Q: What does r2SCAN+rVV10 give for TbHg (100) (Pm-3m) deposited on ZnO (10-10) (P6₃mc), fit 2 (remark: this method failed a lab check: work of separation)?
A: The work of separation per unit area is 2.50 J/m^2.

Task: estimate the r2SCAN+rVV10 result for the Ti₃C₂Cl₂/single-layer SnSe contact.
Answer: unrelaxed W_sep 0.275 J/m^2, height of the monolayer above the substrate surface 3.37 Å, work function Φ of the contact 4.52 eV and shift of the vacuum level caused by the 2D overlayer 0.00438 eV

Q: What does r2SCAN+rVV10 with HSE06 band edges give for the Sc (0001)/single-layer PtSe₂ contact (remark: the sheet didn't stay whole; this method failed a lab check: a barrier's change between two contacts, against spectra)?
A: The electron Schottky barrier is 1.46 eV and the hole Schottky barrier is 0.284 eV.

Q: What does r2SCAN+rVV10 with HSE06 band edges give for Y₂Si₂O₇ (010) (C2/m) on top of BaO₂ (110) (I4/mmm)?
A: The valence band offset Ev(film) − Ev(substrate) is -1.02 eV and the conduction band offset Ec(film) − Ec(substrate) is 1.74 eV.